With DFT (r2SCAN), we obtain for Lu3ZrHgTl3 (space group P4mm) (remark: the magnetic order is undecided) a maximum magnetic moment on an individual atom of 0.20 μB, a volume magnetization μ0M of 0.01 T, a spin polarization ratio at the Fermi energy (absolute value) of 4 % and an energy of the lowest non-ferromagnetic order relative to the ferromagnetic state of -1 meV per magnetic atom.
Calculations on ScMo(BO3)2 (space group R-3) with hybrid DFT (HSE06) yield a maximum magnetic moment on an individual atom of 1.79 μB, a volume magnetization μ0M of 0.00 T and an energy of the lowest non-ferromagnetic order relative to the ferromagnetic state of -7 meV per magnetic atom.
With DFT (r2SCAN), we obtain for Sr3LaO4 (space group P6_3/mmc) (remark: the magnetic order is undecided) a maximum magnetic moment on an individual atom of 0.26 μB.
Calculations on Mn3TaO8 (space group Cmmm) with hybrid DFT (HSE06) yield a maximum magnetic moment on an individual atom of 3.26 μB, a volume magnetization μ0M of 0.00 T and an energy of the lowest non-ferromagnetic order relative to the ferromagnetic state of -7 meV per magnetic atom.
With r2SCAN+U, we obtain for Pb2MnTeO6 (space group R3) a maximum magnetic moment on an individual atom of 4.18 μB, a volume magnetization μ0M of 0.00 T and an energy of the lowest non-ferromagnetic order relative to the ferromagnetic state of -26 meV per magnetic atom.
With DFT (r2SCAN), we obtain for Hf3TiN4 (space group Pm-3m) a maximum magnetic moment on an individual atom of 0.24 μB, a volume magnetization μ0M of 0.00 T, a spin polarization ratio at the Fermi energy (absolute value) of 0.00 % and an energy of the lowest non-ferromagnetic order relative to the ferromagnetic state of -13 meV per magnetic atom.
With r2SCAN+U, we obtain for Cs2Cu2Mo3O12 (space group P2_12_12_1) (remark: the magnetic order is undecided) a maximum magnetic moment on an individual atom of 0.76 μB, a volume magnetization μ0M of 0.00 T and an energy of the lowest non-ferromagnetic order relative to the ferromagnetic state of -1 meV per magnetic atom.
Calculations on Fe2Al2SiTe2 (space group P2_1/m) with DFT (r2SCAN) yield a maximum magnetic moment on an individual atom of 2.38 μB, a volume magnetization μ0M of 0.00 T, a spin polarization ratio at the Fermi energy (absolute value) of 0.00 % and an energy of the lowest non-ferromagnetic order relative to the ferromagnetic state of -58 meV per magnetic atom.
With DFT (r2SCAN), we obtain for Li5CaLaTe2 (space group P4/nmm) (remark: the magnetic order is undecided) a maximum magnetic moment on an individual atom of 0.04 μB, a volume magnetization μ0M of 0.02 T and a spin polarization ratio at the Fermi energy (absolute value) of 14 %.
Calculations on MgMoF6 (space group R-3) with r2SCAN+U+rVV10 (remark: the magnetic order is undecided) yield a maximum magnetic moment on an individual atom of 1.13 μB, a volume magnetization μ0M of 0.23 T and an energy of the lowest non-ferromagnetic order relative to the ferromagnetic state of 0.0 meV per magnetic atom.
With r2SCAN+U, we obtain for Na2V3O7 (space group P-31c) (remark: the magnetic order is undecided) a maximum magnetic moment on an individual atom of 0.73 μB, a volume magnetization μ0M of 0.22 T and an energy of the lowest non-ferromagnetic order relative to the ferromagnetic state of 0.0 meV per magnetic atom.
Calculations on Ti2MoB (space group Cmcm) with DFT (r2SCAN) (remark: the magnetic order is undecided) yield a maximum magnetic moment on an individual atom of 0.25 μB, a volume magnetization μ0M of 0.00 T, a spin polarization ratio at the Fermi energy (absolute value) of 0.00 % and an energy of the lowest non-ferromagnetic order relative to the ferromagnetic state of -1 meV per magnetic atom.
Calculations on MnIn (space group P4/mmm) with DFT (r2SCAN) yield a maximum magnetic moment on an individual atom of 3.84 μB, a volume magnetization μ0M of 0.00 T, a spin polarization ratio at the Fermi energy (absolute value) of 0.00 % and an energy of the lowest non-ferromagnetic order relative to the ferromagnetic state of -77 meV per magnetic atom.
With DFT (r2SCAN), we obtain for TaV2O4F2 (space group P4_2/mnm) a maximum magnetic moment on an individual atom of 1.84 μB, a volume magnetization μ0M of 0.57 T and an energy of the lowest non-ferromagnetic order relative to the ferromagnetic state of 20 meV per magnetic atom.
Calculations on Co2NiPt (space group Cmcm) with DFT (r2SCAN) yield a maximum magnetic moment on an individual atom of 2.14 μB, a volume magnetization μ0M of 1.27 T, a spin polarization ratio at the Fermi energy (absolute value) of 58 % and an energy of the lowest non-ferromagnetic order relative to the ferromagnetic state of 102 meV per magnetic atom.
With r2SCAN+U, we obtain for Ni7O8 (space group C2/m) a maximum magnetic moment on an individual atom of 1.67 μB, a volume magnetization μ0M of 0.00 T and an energy of the lowest non-ferromagnetic order relative to the ferromagnetic state of -79 meV per magnetic atom.